At the optB88-vdW level, CaF2 in Fm-3m (+1.12% shear strain between [001] and [110]) shows a calculated E_gap of 7.29 eV. Experimentally, unstrained CaF2 (Fm-3m) has a band gap of 12.0 eV (approximate value).

At the vdW-DF3-opt1 level, CsMg₄P₃ in P4/mmm, tetragonal shows a calculated E_gap of 1.33 eV.

At the DD-r²SCANH level, BrI₃Mg₂ in Pm, monoclinic (uniaxial strain ε = -3% along [010]) shows a calculated E_gap of 5.55 eV.

According to RS-DDH, Al₂BaGa₂PbSe₈ in P422, tetragonal has a calculated E_gap of 2.94 eV.

At the HSE06 level, ORb₂SSeZn₂ in Cm, monoclinic shows a calculated E_gap of 3.15 eV.

According to HSEsol, Hf3TaAl2 in P-3m1 has a calculated E_gap of 0.00 eV.

At the HSE06 level, ceria (CeO₂) shows a calculated E_gap of 3.61 eV. Measurements on it find a band gap of 3.2 eV (cubic).

At the GW (G0W0 from r²SCAN) level, MgTe₃Zn₂ in P31m, trigonal shows a calculated E_gap of 2.59 eV.

At the LC-ωPBE level, O₂Sc₂Se in P3̄m1, trigonal (under uniaxial strain of -3% in the [0001] direction, other dimensions fixed) shows a calculated E_gap of 7.33 eV.

According to HSE06, MgCdZn3Te5 in R3m has a calculated E_gap of 1.88 eV.

According to HSE06, CaNiRuSi₂ in I4̄m2, tetragonal has a calculated E_gap of 0.00 eV.

At the WC+SOC level, indium(I) selenide (In₂Se) in P3̄m1, trigonal (in the In₂Te lattice) shows a calculated E_gap of 0.00 eV.

According to HSE06, Cd2ZnSeTe2 in I-4m2 has a calculated E_gap of 1.48 eV.

At the HSE06 level, CsK₂P in Fm3̄m, cubic shows a calculated E_gap of 1.91 eV.

According to HSE06, Ag₂LaSe₆Sr₂Y in Cm, monoclinic has a calculated E_gap of 1.52 eV.

At the r2SCAN level, Co₂IrV₃ in C2/m, monoclinic shows a calculated E_gap of 0.00 eV.